DFT results

ZrIn3 (I4/mmm)
functional: r2SCAN+rVV10
net magnetization: 0.00 μ_B/atom

ScZrAu2 (Pm), (0 0 1) surface plane
functional: r2SCAN meta-GGA
surface energy γ: 1.37 J m-2